{"compound": "adsorbed MoCl4 on Si-terminated Mo3Si(110) carrying 7.4 pre-adsorbed Cl per nm²", "system": "lateral cell area: 1.35 nm²", "method": "optB88-vdW//rev-vdW-DF2", "remark": "the same calculation in rev-vdW-DF2 missed its lab check on clean surfaces; the layer rearranges into a higher form than its reference, and a lower one may exist", "adsorbate binding energy (negative = attractive) [eV]": -0.46}
{"compound": "diamond (C)", "system": "boron–boron complex (B_C–B_C), charge -1, spin 1/2, about D3d symmetry, nucleus: C with 4 C at 1.53 to 1.54 Å, 3.81 Å from the atom with the most spin, mean of 6 alike", "method": "r2SCAN on HSE06 geometries", "N↑ − N↓ in the atom's Voronoi cell [electrons]": 0.006}
{"compound": "Al(C2H5)I2 on θ-CuAl2(101), Al/Cu termination", "method": "rev-vdW-DF2", "remark": "some starts fell apart, so it may be short-lived", "change in zero-point energy upon adsorption [eV]": 0, "sum of net atomic Bader charges over the adsorbate [e]": -0.18, "work function change upon adsorption at one adsorbate per 1.41 nm² [eV]": -0.05, "highest adsorbate normal-mode frequency (harmonic approximation) [1/cm]": 2981}
{"compound": "non-crystalline In–Ga–Zn oxide with [In]:[Ga]:[Zn] = 2:3:1", "system": "O atom (bonded to 1 In and 2 Ga; 3.85 Å from the defect) at an O vacancy (charge 0; the missing O was bonded to 2 In, 1 Ga and 1 Zn; nearest metals In at 1.9 Å, Ga at 2.2 Å, Zn at 2.4 Å, In at 2.8 Å and Ga at 3.5 Å)", "method": "r2SCAN", "remark": "not checked against measurements; a learned potential made the glass; with the core hole its sign may differ", "O 1s binding energy shift without final-state effects, relative to the O average in the defect-free film [eV]": -0.43, "ΔEB(O 1s, initial state) with respect to the same site in the defect-free cell [eV]": -0.10}
{"compound": "Si dangling bond (backed by two Si and one O) with added S near the interface of SiO2 on Si0.75Ge0.25(001) strained to Si", "system": "0.8 angstroms inside the Si0.75Ge0.25 from interface 2", "method": "TASK", "remark": "one site in one model; a lower structure may be missing; the passivant also bonds to other atoms; the same calculation in HSE06 missed its lab check", "thermodynamic charge-state transition energy (+1/-1) from the valence band top of Si0.75Ge0.25 [eV]": 0.24}
{"compound": "clean copper (100) surface", "system": "ordered monolayer of the carboxylic acid C7HF5O2 (R-COOH → RCOO* + ½ H2, R = pentafluorophenyl), coverage 3.94 molecules nm⁻², 2 per surface cell", "method": "r2SCAN+rVV10 on rev-vdW-DF2 geometries", "remark": "not checked against measurements", "average reaction energy per adsorbate (uncoated surface and gas as reference, negative = favourable) [eV]": -1.74, "WF of the uncoated surface [eV]": 4.66}
{"compound": "wurtzite GaN with Mg on 8.33% of the cation sites and Ti on 8.33% of the cation sites", "system": "(0001) film at 0% biaxial strain, one quasi-random Ga40Mg4Ti4N48 cell, uniform polarization reversal through the layered hexagonal structure", "method": "r2SCAN", "remark": "not checked against measurements", "ΔEsw (switching barrier) [meV per formula unit]": 454.4, "E_reversed − E_initial (dopants fixed in place) [meV per formula unit]": 3.2, "spontaneous polarization Ps (half the switched charge along c) [μC/cm²]": 130.4}
{"compound": "Zn diffusion along the Σ5 (210)[001] symmetric tilt grain boundary in bcc Mo", "method": "RPBE", "remark": "the same calculation in r2SCAN missed its lab check", "energy of substitutional Zn relative to the lowest-energy Zn configuration there [eV]": 0.00, "ΔE(Zn_Mo–V_Mo) vs. the lowest-energy Zn configuration there [eV]": 0.48, "interstitial or interstitialcy Zn defect energy, with the most stable Zn state there as zero [eV]": 1.39}
{"compound": "4H-SiC", "space_group": "P6_3mc, no. 186", "system": "titanium–magnesium complex (Ti_Si–Mg_Si), 4H polytype, charge -1, spin 1/2, on the quasi-cubic site of Si and the quasi-cubic site of Si, about C1 symmetry, nucleus: Si with 4 C at 1.85 to 1.88 Å, 1.85 Å from the atom with the most spin", "method": "HSE06", "remark": "the isotropic part lacks core polarization", "²⁹Si a_iso [MHz]": 30.3, "²⁹Si anisotropic hyperfine parameter b (with A∥ = a + 2b) [MHz]": 0.70}
{"compound": "a-GaZnO (Ga:Zn = 1:2)", "system": "Zn atom (bonded to 4 O; 2.39 Å from the defect) (the higher in coupling of 2 such) at interstitial H (charge -1; as a hydroxyl; nearest metals Zn at 2.4 Å, Zn at 2.4 Å, Zn at 2.4 Å, Zn at 2.7 Å and Ga at 2.9 Å)", "method": "r2SCAN", "remark": "such values missed their lab check; a learned potential made the glass; it may ionize in a larger cell; metals trap two of the electrons, and in HSE06 such forms are almost never as stable as charge +1; includes a lasting rearrangement of the glass", "C_Q (e²qQ/h) of ⁶⁷Zn [MHz]": 37.6, "EFG asymmetry parameter η": 0.38}
{"compound": "hexagonal GaN", "system": "lead-for-gallium substitution (Pb_Ga), charge 0, spin 1/2, about C3v symmetry, nucleus: Ga with 4 N at 1.95 to 1.96 Å, 2.92 Å from the atom with the most spin", "method": "r2SCAN on HSE06 geometries", "remark": "the isotropic part lacks core polarization; in a test radical the isotropic part was over 25% off the all-electron value", "isotropic hf interaction constant a of ⁶⁹Ga [MHz]": -6.37, "Ga-69 dipolar hyperfine constant A_dip (A∥ = A_iso + 2A_dip) [MHz]": 0.44}
{"compound": "(001)-oriented fluorinated monoclinic ZrO2 with 7.5 bridging F per nm²", "system": "recoil ejection of ZrF from the surface, one trajectory at a recoil energy of 12.28 eV, collective outward-normal kick to ZrF including bridging ligands, 4 Zr-O, 1 Zr-F and 1 F-Zr surface bonds, Zr 1.14 Å below the highest atom, 1.07 nm² cell, 0 K, departing species defined as the kicked atoms and any ligands hanging on them, excluding any that split off", "method": "r2SCAN molecular dynamics", "remark": "may be off, as the trajectory didn't conserve energy well", "fragment rise at 13.1 fs [Å]": 0.58, "fragment rise at 24.33 fs [Å]": 1.02, "fragment rise at 39.8 fs [Å]": 1.54, "fragment rise at 56.89 fs [Å]": 2.02, "fragment rise at 79.88 fs [Å]": 2.51, "fragment rise at 111.5 fs [Å]": 3.03}
{"compound": "Si(111)-H surface", "system": "reaction Si(SiH3)4(g) + H* → Si(SiH3)3* + SiH4(g) (exchange with a surface group; the two bonds swap partners) at a surface Si atom, lateral cell area of 1.15 nm²", "method": "transition-state theory on HSE06-D3(BJ)//r2SCAN+rVV10 with a CCSD(T) cluster correction", "remark": "not checked against measurements", "log k (base 10, s⁻¹) referenced to the adsorbed state, T = 400 °C": -7.4, "log k (base 10, s⁻¹) referenced to the adsorbed state, T = 600 °C": -2.8, "log k (base 10, s⁻¹) referenced to the adsorbed state, T = 800 °C": 0.1, "log k (base 10, s⁻¹) referenced to the adsorbed state, T = 1000 °C": 2.1}
{"compound": "bare α-Al2O3(0001) slab", "system": "ordered monolayer of the carboxylic acid C12H25NO2 (R-COOH → RCOO* + H*, R = 11-aminoundecyl, H* on a surface anion), coverage 2.56 molecules nm⁻², 1 per surface cell", "method": "BEEF-vdW on rev-vdW-DF2 geometries", "remark": "this kind of calculation missed its lab check; such changes were mostly too negative", "coating-induced vacuum level shift without band bending [eV]": -0.80}
{"compound": "m-HfO2", "system": "nickel-for-hafnium substitution (Ni_Hf), defects with charge -2 and 2 unpaired electrons, no phonon scattering by free carriers, mean over crystal directions", "method": "PBEsol (partly with r2SCAN force constants) + T-matrix and Boltzmann transport", "remark": "the same calculation in r2SCAN missed its lab check on dopants that give free carriers; the defect's scattering is probably a little low; leaves out scattering by the defect's spin or reorientation; the host's anharmonic force constants fit less well than usual", "number density of defects degrading the 300 K lattice thermal conductivity by 10% [cm^-3]": 4.4e+19, "number density of defects degrading the 300 K lattice thermal conductivity by 50% [cm^-3]": 6.7e+20}
{"compound": "alpha-quartz SiO2", "space_group": "P3_221, no. 154", "system": "potassium–carbon complex (K_i–C_O), total spin moment of 2 μB in the +1 charge state and 1 μB in the 0 charge state, with a metastable structure in the +1 charge state", "method": "HSE06", "remark": "a lower electronic state was found; one vibration describes it poorly; such values missed their lab check", "Huang–Rhys factor in charge state +1, starting from the geometry of charge state 0": 63, "effective phonon frequency ħΩ for charge state +1 in the +1/0 configuration coordinate diagram [meV]": 26, "Huang–Rhys factor in charge state 0, starting from the geometry of charge state +1": 35, "effective phonon frequency ħΩ for charge state 0 in the +1/0 configuration coordinate diagram [meV]": 35, "spectral width of the emission at T = 0 K (e⁻ capture, initial q = +1) [eV]": 0.50}